rhodium aluminide (Pm-3m, #221), isolated [100] nanowire with a diameter of 0.95 nm, made, 16 atoms per repeat, as Al8Rh8; PBEsol on rescaled r²SCAN geometries; density of states at the Fermi level 0.392 states/(eV atom)
tungsten (Im-3m, #229), Al randomly substituted for W, 12.0 per 100 lattice sites; r²SCAN on PBEsol geometries; density of states at the Fermi level 0.44 states/(eV atom)
ruthenium (P6_3/mmc, #194), isolated [10-10] nanowire with a diameter of 0.47 nm, made, 6 atoms per repeat; r2SCAN (remark: magnetic here, unlike the bulk, perhaps spuriously; another spin state competes; a lower magnetic state may have been missed); density of states at the Fermi level 0.994 states/(eV atom)
ruthenium aluminide (Pm-3m, #221), freestanding (100) thin film (t = 0.75 nm), 5 atomic layers, both faces Al-terminated, with 5.6 N atoms/nm² adsorbed in an ordered layer on the top face; PBEsol on rescaled r²SCAN geometries; Fermi-level DOS normalized per conductor atom 0.421 states/(eV atom)
RuSi (Pm-3m), randomly placed Si vacancies, 2.8 per 100 lattice sites, or 6% of the Si sites; r²SCAN on PBEsol geometries; density of states at the Fermi level 0.19 states/(eV atom)
nickel monoaluminide (Pm-3m, #221), isolated [100] nanowire with a diameter of 1.29 nm, made, 32 atoms per repeat, as Al16Ni16; r2SCAN; density of states at the Fermi level 0.475 states/(eV atom)
NiSi (Pnma), randomly placed Ni atoms on Si sites, 6.2 per 100 lattice sites, or 12% of the Si sites; PBEsol (remark: many defects may have changed form on relaxing; a cell changed shape, which a film might not allow; not fully relaxed); density of states at the Fermi level 0.38 states/(eV atom)
osmium (P6_3/mmc, #194), isolated [0001] nanowire with a diameter of 0.64 nm, made, 10 atoms per repeat; RPBE on rescaled r²SCAN geometries (remark: functionals differ widely on its moments); density of states at the Fermi level 1.01 states/(eV atom)